We ran GGA-PBE on monoclinic Sn2Cu3Ag2Pd (Pm) (-0.8% uniaxial strain along [100]) and found that its electronic density of states near the Fermi level (within about 0.2 eV) is 0.317 states/eV per atom and its tension-positive uniaxial stress is -0.498 GPa.
We ran DFT-LDA on FeCo9 (P-6m2) (at 3 GPa) and found that its electronic density of states near the Fermi level (within about 0.2 eV) is 1.017 states/eV per atom, its near-E_F spin polarization is -45.72 % and its maximum local spin moment is 2.114 Bohr magnetons.
When w-indium(III) nitride is calculated with HSE06 hybrid DFT, the calculated minimum direct energy gap is 0.661 eV. In experiments on InN (P63mc), the band gap is 0.7 eV (wurtzite, 298 K, approximate).
We ran r2SCAN meta-GGA on monoclinic InGa3As3Sb (Cm) and found that its density ρ is 5.439 g cm⁻³, its average nearest-neighbor distance ⟨d_NN⟩ is 2.499 angstrom, its a is 13.77 angstrom, its cell parameter along the b axis is 4.168 angstrom, its c is 7.244 angstrom and its conventional unit-cell parameter β is 99.92 degrees.